Relaxed structures from a DFT study of the reaction O-Al(iBu)2* + H2O → O-Al(iBu)(OH)* + isobutane (co-reactant's ligand exchange; following O-H* + Al(iBu)3 → O-Al(iBu)2* + isobutane; the grafted Al is bonded to one O and one OH of the surface) on hydroxylated α-Al2O3(0001), with 15.3 bridging OH per nm²

They can include metastable forms, forms that only their symmetry keeps from distorting, and reference structures, such as a clean host or a free molecule. Many lattices were held, and may come from another functional. Learned potentials proposed many of the starting structures, and made any amorphous part.

A slab (50 Al, 4 C, 30 H and 85 O atoms), relaxed in r2SCAN+rVV10 with the first 35 atoms held:
169
Lattice="12.5758 0 0 -6.2879 10.891 0 0 0 25" pbc="T T F"
Al 0.001 0 6
Al 8.085 1.556 6
Al 3.594 3.112 6
Al -0.897 4.668 6
Al 7.187 6.224 6
Al 2.696 7.78 6
Al -1.796 9.335 6
O 11.002 0.59 6.137
O 1.299 1.069 6.137
O 3.871 1.453 6.137
O 6.511 2.146 6.137
O 9.383 2.625 6.137
O -0.621 3.009 6.137
O 2.019 3.702 6.137
O 4.892 4.181 6.137
O 7.464 4.565 6.137
O -2.472 5.258 6.137
O 0.401 5.737 6.137
O 2.972 6.121 6.137
O 5.612 6.814 6.137
O -4.091 7.293 6.137
O -1.519 7.677 6.137
O 1.121 8.369 6.137
O 3.994 8.848 6.137
O 6.565 9.233 6.137
O -3.37 9.925 6.137
O -0.498 10.404 6.137
O 2.074 10.788 6.137
Al 5.39 1.038 7.002
Al 0.899 2.594 7.002
Al 8.984 4.149 7.002
Al 4.492 5.705 7.002
Al 0.001 7.261 7.002
Al -4.49 8.817 7.002
Al 3.594 10.373 7.002
Al 2.695 0.517 7.279
Al 10.779 2.072 7.279
Al 6.29 3.63 7.277
Al 1.798 5.192 7.277
Al -2.695 6.744 7.277
Al 5.388 8.298 7.28
Al 0.9 9.854 7.28
O 4.273 0.07 8.283
O 6.785 0.56 8.278
O 9.598 0.933 8.277
O -0.216 1.625 8.287
O 2.294 2.116 8.282
O 5.105 2.484 8.276
O 7.871 3.176 8.28
O 10.387 3.665 8.28
O 0.613 4.041 8.279
O 3.375 4.732 8.273
O 5.892 5.223 8.271
O 8.703 5.596 8.274
O -1.111 6.29 8.28
O 1.397 6.784 8.28
O 4.212 7.156 8.272
O 6.973 7.845 8.276
O -3.094 8.34 8.272
O -0.284 8.714 8.274
O 2.478 9.405 8.277
O 4.99 9.896 8.274
O -4.777 10.269 8.28
Al 3.597 3.115 9.137
Al -0.896 4.668 9.14
Al 7.19 6.22 9.144
Al -1.796 9.333 9.148
Al 8.086 1.55 9.154
Al 2.703 7.79 9.171
Al 6.281 10.887 9.156
Al 5.387 1.039 9.61
Al 0.896 2.589 9.605
Al 8.98 4.142 9.606
Al 4.501 5.708 9.598
Al 0.007 7.268 9.605
Al -4.503 8.818 9.605
Al 3.586 10.367 9.615
O 4.707 4.063 10.437
O 2.983 6.356 10.424
O 8.308 7.184 10.446
O -1.521 7.906 10.448
O 8.356 0.128 10.46
O 11.181 0.475 10.469
O 1.099 0.961 10.473
O 3.849 1.68 10.469
O 6.69 2.038 10.466
O 9.201 2.519 10.469
O -0.599 3.227 10.503
O 2.181 3.604 10.476
O 7.468 4.788 10.458
O -2.281 5.137 10.45
O 0.225 5.609 10.465
O 5.807 6.692 10.454
O 1.304 8.257 10.464
O 3.795 8.745 10.464
O 6.551 9.448 10.457
O -3.191 9.813 10.461
O -0.69 10.304 10.467
Al 1.851 5.261 11.325
Al 2.673 0.511 11.373
Al 10.781 2.062 11.401
Al 6.286 3.637 11.388
Al -2.694 6.746 11.359
Al 5.366 8.27 11.403
Al 0.908 9.849 11.383
Al 8.058 1.578 11.724
Al 3.585 3.13 11.689
Al -0.92 4.679 11.696
Al 7.185 6.247 11.706
Al -1.823 9.375 11.718
Al 6.232 10.85 11.73
Al 2.666 7.771 11.793
O 3.197 4.658 12.502
O -1.283 6.241 12.541
H -0.599 6.936 12.478
O -4.772 10.446 12.548
O 4.037 0.016 12.616
O 6.932 0.444 12.602
H 4.793 0.63 12.649
O 9.602 1.114 12.572
O 2.363 2.068 12.617
O 5.099 2.654 12.567
O 7.649 3.103 12.623
O -2.022 3.559 12.608
O 6.04 5.133 12.585
O 8.727 5.771 12.557
O 1.56 6.624 12.61
O 4.232 7.362 12.592
O 6.79 7.765 12.596
O -2.934 8.227 12.6
H 7.54 8.381 12.605
O -0.285 8.88 12.555
O 2.256 9.321 12.628
O 5.098 9.744 12.591
O -0.438 1.486 12.652
H 0.426 1.92 12.658
H 8.396 3.726 12.655
H 4.419 6.414 12.677
H 3.034 9.905 12.662
O 0.566 4.365 12.848
H 1.042 3.525 12.971
H 7.32 0.155 13.433
H -2.546 7.943 13.434
H 5.337 9.371 13.443
H 9.769 1.338 13.488
H 2.721 1.771 13.461
H 5.273 2.915 13.472
H -1.66 3.306 13.462
H 3.126 4.747 13.477
H 6.377 4.889 13.452
H 8.855 6.066 13.461
H -0.089 9.078 13.472
H -4.564 10.523 13.478
Al 1.027 5.767 14.034
H -1.966 5.289 14.619
O 2.317 4.932 14.904
H -0.705 7.421 14.978
C -0.308 6.453 15.318
H -0.314 3.673 15.552
C -1.498 5.513 15.586
H 2.582 5.236 15.772
H -2.935 7.092 16.022
C -1.037 4.19 16.194
H 0.18 6.666 16.284
H -1.881 3.513 16.37
C -2.56 6.165 16.471
H 9.161 5.5 16.638
H -0.542 4.359 17.158
H -2.142 6.426 17.45

A slab (50 Al, 4 C, 30 H and 85 O atoms), relaxed in r2SCAN+rVV10 with the first 35 atoms held:
169
Lattice="12.5758 0 0 -6.2879 10.891 0 0 0 25" pbc="T T F"
Al 0.001 0 6
Al 8.085 1.556 6
Al 3.594 3.112 6
Al -0.897 4.668 6
Al 7.187 6.224 6
Al 2.696 7.78 6
Al -1.796 9.335 6
O 11.002 0.59 6.137
O 1.299 1.069 6.137
O 3.871 1.453 6.137
O 6.511 2.146 6.137
O 9.383 2.625 6.137
O -0.621 3.009 6.137
O 2.019 3.702 6.137
O 4.892 4.181 6.137
O 7.464 4.565 6.137
O -2.472 5.258 6.137
O 0.401 5.737 6.137
O 2.972 6.121 6.137
O 5.612 6.814 6.137
O -4.091 7.293 6.137
O -1.519 7.677 6.137
O 1.121 8.369 6.137
O 3.994 8.848 6.137
O 6.565 9.233 6.137
O -3.37 9.925 6.137
O -0.498 10.404 6.137
O 2.074 10.789 6.137
Al 5.391 1.038 7.002
Al 0.899 2.594 7.002
Al 8.984 4.149 7.002
Al 4.492 5.705 7.002
Al 0.001 7.261 7.002
Al -4.49 8.817 7.002
Al 3.594 10.373 7.002
Al 2.695 0.516 7.28
Al 10.779 2.073 7.28
Al 6.292 3.63 7.279
Al 1.797 5.191 7.276
Al -2.695 6.743 7.277
Al 5.39 8.298 7.28
Al 0.9 9.855 7.278
O 4.273 0.072 8.284
O 6.785 0.56 8.278
O 9.6 0.932 8.278
O -0.213 1.622 8.281
O 2.295 2.117 8.285
O 5.107 2.489 8.284
O 7.872 3.175 8.281
O 10.384 3.667 8.278
O 0.617 4.042 8.282
O 3.381 4.728 8.274
O 5.891 5.22 8.278
O 8.703 5.595 8.278
O -1.12 6.293 8.27
O 1.397 6.786 8.271
O 4.212 7.154 8.27
O 6.975 7.844 8.277
O -3.095 8.34 8.274
O -0.288 8.717 8.275
O 2.478 9.404 8.275
O 4.991 9.894 8.274
O -4.775 10.269 8.279
Al 3.598 3.114 9.141
Al -0.906 4.672 9.145
Al 8.09 1.55 9.154
Al 7.194 6.22 9.151
Al 2.7 7.785 9.159
Al -1.802 9.336 9.153
Al 6.285 10.884 9.152
Al 5.391 1.036 9.611
Al 0.895 2.588 9.6
Al 8.984 4.143 9.614
Al 4.506 5.711 9.598
Al -0.011 7.285 9.594
Al -4.497 8.807 9.609
Al 3.59 10.363 9.614
O 0.189 5.64 10.42
O 2.977 6.332 10.414
O 5.814 6.694 10.447
O 8.359 0.124 10.458
O 11.187 0.472 10.466
O 1.106 0.962 10.472
O 3.855 1.683 10.469
O 6.694 2.035 10.467
O 9.204 2.518 10.473
O -0.605 3.221 10.478
O 2.211 3.612 10.478
O 4.697 4.08 10.484
O 7.464 4.781 10.465
O -2.279 5.129 10.469
O 8.312 7.178 10.46
O -1.525 7.906 10.456
O 1.305 8.253 10.456
O 3.799 8.733 10.454
O 6.557 9.445 10.458
O -3.189 9.81 10.462
O -0.69 10.3 10.467
Al 1.765 5.268 11.259
Al 2.683 0.504 11.371
Al 10.79 2.063 11.401
Al 6.301 3.623 11.394
Al -2.676 6.73 11.387
Al 5.374 8.268 11.404
Al 0.906 9.847 11.385
Al 8.068 1.572 11.726
Al 3.586 3.124 11.702
Al -0.884 4.674 11.725
Al 7.175 6.239 11.715
Al -1.817 9.358 11.725
Al 6.244 10.85 11.72
Al 2.659 7.774 11.763
O 4.231 7.323 12.505
O -4.764 10.444 12.548
O 4.042 0.005 12.615
O 6.934 0.445 12.602
H 4.804 0.611 12.647
O 9.608 1.107 12.568
O 2.377 2.058 12.601
O 5.105 2.643 12.565
O 7.656 3.095 12.628
H 1.075 3.4 12.584
O -1.976 3.542 12.629
O 0.735 4.306 12.564
O 6.017 5.113 12.587
O 8.717 5.753 12.562
O -1.286 6.2 12.603
O 1.617 6.588 12.599
H -0.525 6.808 12.637
O 6.779 7.754 12.615
O -2.93 8.213 12.612
H 7.537 8.362 12.631
O -0.275 8.879 12.557
O 2.256 9.318 12.62
O 5.114 9.749 12.592
O -0.446 1.458 12.662
H 8.395 3.728 12.662
O 3.25 4.632 12.745
H 4.082 5.165 12.709
H 3.034 9.901 12.655
H 0.406 1.896 12.759
H 7.317 0.15 13.433
H -2.531 7.928 13.439
H 9.782 1.331 13.483
H 2.703 1.79 13.468
H 5.294 2.852 13.481
H -1.605 3.291 13.48
H 6.32 4.897 13.472
H 8.873 6.008 13.473
H 4.275 7.212 13.474
H -0.062 9.059 13.473
H 5.392 9.429 13.454
H -4.556 10.542 13.477
Al 2.126 5.585 13.966
H 0.591 2.895 14.661
O 3.493 6.37 14.793
H 3.029 3.093 15.242
H -0.074 5.239 15.168
C 0.944 4.886 15.397
C 0.893 3.366 15.606
H 3.42 6.513 15.736
C 2.267 2.809 15.979
H 2.257 1.716 16.068
H -1.139 3.316 16.377
H 1.205 5.347 16.365
C -0.143 2.955 16.652
H -0.196 1.866 16.77
H 2.597 3.214 16.942
H 0.104 3.389 17.628

A slab (50 Al, 4 C, 30 H and 85 O atoms), relaxed in r2SCAN+rVV10 with the first 35 atoms held:
169
Lattice="12.5758 0 0 -6.2879 10.891 0 0 0 25" pbc="T T F"
Al 0.001 0 6
Al 8.085 1.556 6
Al 3.594 3.112 6
Al -0.897 4.668 6
Al 7.187 6.224 6
Al 2.696 7.78 6
Al -1.796 9.335 6
O 11.002 0.59 6.137
O 1.299 1.069 6.137
O 3.871 1.453 6.137
O 6.511 2.146 6.137
O 9.383 2.625 6.137
O -0.621 3.009 6.137
O 2.019 3.702 6.137
O 4.892 4.181 6.137
O 7.464 4.565 6.137
O -2.472 5.258 6.137
O 0.401 5.737 6.137
O 2.972 6.121 6.137
O 5.612 6.814 6.137
O -4.091 7.293 6.137
O -1.519 7.677 6.137
O 1.121 8.369 6.137
O 3.994 8.848 6.137
O 6.565 9.233 6.137
O -3.37 9.925 6.137
O -0.498 10.404 6.137
O 2.074 10.788 6.137
Al 5.39 1.038 7.002
Al 0.899 2.594 7.002
Al 8.984 4.149 7.002
Al 4.492 5.705 7.002
Al 0.001 7.261 7.002
Al -4.49 8.817 7.002
Al 3.594 10.373 7.002
Al 2.694 0.516 7.279
Al 10.779 2.073 7.28
Al 6.292 3.63 7.277
Al 1.798 5.191 7.276
Al -2.694 6.744 7.277
Al 5.39 8.298 7.279
Al 0.9 9.854 7.278
O 4.273 0.072 8.284
O 6.786 0.56 8.278
O 9.6 0.932 8.277
O -0.213 1.621 8.281
O 2.295 2.117 8.285
O 5.108 2.489 8.283
O 7.872 3.175 8.281
O 10.384 3.667 8.279
O 0.617 4.042 8.282
O 3.38 4.728 8.273
O 5.892 5.22 8.277
O 8.703 5.595 8.278
O -1.12 6.293 8.27
O 1.397 6.786 8.271
O 4.212 7.153 8.27
O 6.975 7.843 8.276
O -3.094 8.34 8.274
O -0.288 8.716 8.275
O 2.478 9.404 8.275
O 4.991 9.893 8.274
O -4.775 10.269 8.279
Al 3.598 3.114 9.14
Al -0.905 4.672 9.145
Al 8.09 1.551 9.153
Al 7.194 6.22 9.151
Al 2.701 7.785 9.16
Al -1.802 9.336 9.154
Al 6.285 10.884 9.152
Al 5.391 1.036 9.61
Al 0.895 2.587 9.6
Al 8.985 4.144 9.614
Al 4.506 5.712 9.597
Al -0.01 7.285 9.595
Al -4.497 8.807 9.609
Al 3.589 10.363 9.614
O 0.19 5.639 10.421
O 2.977 6.332 10.415
O 5.815 6.695 10.447
O 8.359 0.124 10.458
O 11.187 0.472 10.466
O 1.106 0.963 10.472
O 3.856 1.682 10.468
O 6.695 2.035 10.466
O 9.204 2.518 10.472
O -0.605 3.221 10.478
O 2.212 3.612 10.477
O 4.698 4.081 10.482
O 7.465 4.781 10.464
O -2.278 5.129 10.47
O 8.312 7.178 10.461
O -1.525 7.905 10.456
O 1.304 8.253 10.458
O 3.798 8.732 10.454
O 6.557 9.445 10.458
O -3.189 9.81 10.462
O -0.69 10.3 10.467
Al 1.766 5.268 11.26
Al 2.683 0.504 11.371
Al 10.789 2.063 11.4
Al 6.302 3.624 11.393
Al -2.676 6.73 11.387
Al 5.374 8.268 11.405
Al 0.906 9.848 11.386
Al 8.068 1.573 11.725
Al 3.588 3.124 11.7
Al -0.883 4.673 11.725
Al 7.175 6.24 11.715
Al -1.817 9.359 11.726
Al 6.244 10.851 11.72
Al 2.659 7.773 11.765
O 4.231 7.323 12.506
O -4.764 10.445 12.549
O 4.042 0.006 12.615
O 6.933 0.446 12.601
H 4.805 0.611 12.647
O 9.608 1.108 12.568
O 2.379 2.059 12.6
O 5.106 2.643 12.563
O 7.656 3.096 12.627
H 1.078 3.4 12.588
O -1.975 3.541 12.629
O 0.735 4.305 12.566
O 6.018 5.114 12.586
O 8.717 5.753 12.562
O -1.286 6.2 12.604
O 1.618 6.586 12.603
H -0.524 6.808 12.637
O 6.78 7.755 12.615
O -2.93 8.213 12.611
H 7.537 8.364 12.631
O -0.275 8.879 12.556
O 2.256 9.319 12.62
O 5.114 9.749 12.591
O -0.446 1.459 12.662
H 8.396 3.728 12.662
O 3.252 4.632 12.742
H 4.083 5.167 12.705
H 3.034 9.903 12.654
H 0.406 1.898 12.755
H 7.312 0.151 13.434
H -2.532 7.928 13.439
H 9.779 1.335 13.482
H 2.707 1.792 13.466
H 5.295 2.85 13.48
H -1.601 3.287 13.478
H 6.322 4.895 13.471
H 8.873 6.009 13.473
H 4.274 7.213 13.476
H -0.06 9.056 13.472
H 5.387 9.432 13.455
H -4.56 10.553 13.477
Al 2.13 5.577 13.967
H 0.711 2.825 14.672
O 3.488 6.38 14.793
H 3.15 3.115 15.197
H -0.047 5.134 15.191
C 0.989 4.828 15.407
C 1.013 3.307 15.612
H 3.425 6.507 15.739
C 2.418 2.811 15.956
H 2.455 1.72 16.062
H -0.996 3.165 16.427
H 1.241 5.298 16.372
C 0.02 2.846 16.678
H 0.014 1.756 16.792
H 2.754 3.243 16.905
H 0.27 3.285 17.65
